With r²SCAN, we obtain for PuCe₂Sr₃N₆ [C2/m, monoclinic] a formation enthalpy of -1.4 eV per atom.

Calculations on SnZn₃Ir₂Ca₂ [Cm, monoclinic] with r²SCAN yield a N(EF) of 0.50 per eV per atom.

Calculations on Ga₃MgSc₄ [R3̄m, rhombohedral] with r²SCAN yield a L* value of 81, an a* value of 1, a CIELAB yellow-blue coordinate b* of -1 and a CIELAB chroma C* of 1.

With r²SCAN, we obtain for Ta2Nb4C3As3 [C2/c] a formation enthalpy of -0.7 eV per atom.

With r2SCAN+rVV10, we obtain for TcCl₂F₂ [Immm, orthorhombic] a cell volume per atom of 17 Å³/atom.

With r²SCAN, we obtain for AgRuLa₂N [P4/mmm, tetragonal] a real part of the dielectric function at 633 nm of -3.9 and an imaginary part of the dielectric function at 633 nm of 20.

With r²SCAN, we obtain for GaPbF₅ [I4/m, tetragonal] a NN Ga–F separation of 1.84 Å and a NN Pb–F separation of 2.33 Å.

Calculations on W₁₇O₄₇ [P2/m, monoclinic] with r2SCAN+U yield a mean Bader charge on tungsten atoms of 3.11 e and a mean Bader charge on oxygen atoms of -1.12 e.

With r2SCAN+rVV10, we obtain for CdC₁₀N₂H₈I₂ [Cmmm, orthorhombic] (remark: elastically unstable) a theoretical density of 2.73 g/cm^3.

Calculations on ZnMgY [Pnma, orthorhombic] with r²SCAN yield a (ρλ)_max (worst transport axis) of 21.0 ×10⁻¹⁶ Ω m².

With r²SCAN, we obtain for PdRh₃Mg₄ [I4/mmm, tetragonal] an Im ε_inter at ħω = 0.5 eV of 38, an Im ε_inter at ħω = 0.75 eV of 25, an Im ε_inter at ħω = 1 eV of 17, an Im ε_inter at ħω = 1.25 eV of 15, an Im ε_inter at ħω = 1.5 eV of 17 and an Im ε_inter at ħω = 2 eV of 15.

With r2SCAN+rVV10, we obtain for orthorhombic NaOH a mean Bader charge on sodium atoms of 0.87 e, a mean Bader charge on oxygen atoms of -1.37 e and a mean Bader charge on hydrogen atoms of 0.50 e.

With r²SCAN, we obtain for Zr₅Sc₅Ge₆ [Amm2, orthorhombic] a formation enthalpy of -0.9 eV per atom.

Calculations on CrW₄Ti [C2/m, monoclinic] with r²SCAN yield a Ti 3d orbital occupancy per atom of 2.9, an occupied Ti 3d band center relative to the Fermi level of -1.81 eV, a W 5d orbital occupancy per atom of 5.0, an occupied W 5d band center relative to the Fermi level of -2.60 eV, a Cr 3d orbital occupancy per atom of 5.2 and an occupied Cr 3d band center relative to the Fermi level of -1.67 eV.

Calculations on Ag₅RhSc₆ [Cmmm, orthorhombic] with r²SCAN yield a mean Bader charge on scandium atoms of 1.55 e, a mean Bader charge on rhodium atoms of -2.12 e and a mean Bader charge on silver atoms of -1.44 e.

With r²SCAN, we obtain for AlMnVC [P3̄m1, trigonal] a V 3d orbital occupancy per atom of 3.9, an occupied V 3d band center relative to the Fermi level of -2.62 eV, a Mn 3d orbital occupancy per atom of 5.6, an occupied Mn 3d band center relative to the Fermi level of -2.88 eV, an Al 3p orbital occupancy per atom of 2.4 and an occupied Al 3p band center relative to the Fermi level of -3.67 eV.

Calculations on Pt₅TaTi₂ [Ibam, orthorhombic] with r²SCAN yield a mean Bader charge on titanium atoms of 1.62 e, a mean Bader charge on tantalum atoms of 1.67 e and a mean Bader charge on platinum atoms of -0.98 e.

With r²SCAN, we obtain for ZnY₄Si₃ [Pmm2, orthorhombic] a formation enthalpy of -0.8 eV per atom.

With r2SCAN+rVV10 shifted to the HSE06 gap, we obtain for CePrBr5 [P21/m] a principal refractive index at 589 nm (26° from a) of 2.21, a nb(589 nm) of 1.95 and a refractive index at 589 nm at 27° to the c axis of 2.13.

Calculations on In₂MgSr [Pnma, orthorhombic] with r²SCAN yield a zz component of the Sr electric-field-gradient tensor in its principal axis system of 2.25 ×10²¹ V/m², a η of the EFG at Sr of 0.40, a modulus of the strontium nuclear quadrupole coupling e²Qq/h of 16.6 MHz, a highest Sr NQR frequency of 2.72 MHz, a zz component of the Mg electric-field-gradient tensor in its principal axis system of 0.63 ×10²¹ V/m² and a η of the EFG at Mg of 0.36.

Calculations on ZnAgMg₂ [Pmmm, orthorhombic] with r²SCAN yield a cell volume per atom of 18 Å³/atom.

Calculations on NpTlK₂F₈ [I4̄m2, tetragonal] with HSE yield a calculated direct gap Eg^dir of 1.93 eV.

Calculations on ZrNbCr4 [F-43m] with r²SCAN yield a Zr 4d partial density of states at the Fermi level per eV per Zr atom of 0.27, a Nb 4d partial density of states at the Fermi level per eV per Nb atom of 0.32 and a Cr 3d partial density of states at the Fermi level per eV per Cr atom of 0.59.

With r²SCAN, we obtain for Ir₉V₂Ti [P4/mmm, tetragonal] a cell volume per atom of 14 Å³/atom.

Calculations on Nb₂La₃N₆ [I4/mmm, tetragonal] with r²SCAN yield a R(450 nm) of 31 %, a R(550 nm) of 31 %, a R(633 nm) of 25 % and a R(650 nm) of 24 %.

Calculations on C₁₆H₁₀AgF₆N₄O₂Sb [P1̄, triclinic] with r2SCAN+rVV10 yield an electron effective mass at 2° from the b axis of 2.0 m_e, a mn* at 2° to the bc-plane normal of 20 m_e and a me* at 7° from c of 37 m_e.

With r2SCAN+rVV10, we obtain for AgLaBaTeSe₂ [Cmcm, orthorhombic] a mean Bader charge on silver atoms of 0.04 e, a mean Bader charge on barium atoms of 1.46 e, a mean Bader charge on lanthanum atoms of 1.81 e, a mean Bader charge on tellurium atoms of -0.97 e and a mean Bader charge on selenium atoms of -1.17 e.

Experiment gives GaFeCo2 (Heusler) a saturation moment per atom of 1.26 μB. Calculations on GaFeCo₂ [P4/mmm, tetragonal] with r²SCAN yield a net spin moment of 0.0 Bohr magnetons per atom.

Calculations on GaPt₆Pd₂ [P4₂/mnm, tetragonal] with r²SCAN yield an unscreened Drude plasma energy of 4.73 eV, a minimum unscreened ħω_p over polarizations of 4.60 eV, a plasmonic FOM (−Re ε/Im ε) at 633 nm of 0.81, a solar absorptivity of the opaque material of 25 %, a visible light transmittance of a 10 nm film of 21 % and a width of the hyperbolic region of 0.00 eV.

Calculations on Fe₆TiGe [P4/mmm, tetragonal] with r²SCAN yield an Im ε_inter at ħω = 3 eV of 19 and an Im ε_inter at ħω = 5 eV of 8.1.

With r2SCAN+U, we obtain for SrMgVP₂O₈ [P1̄, triclinic] a cell volume per atom of 12 Å³/atom.

Calculations on Ni₇Ge₈ [P2/m, monoclinic] with r²SCAN yield a mean Bader basin volume V_Bader of Ni of 11.6 Å³ and a mean Bader basin volume V_Bader of Ge of 15.4 Å³.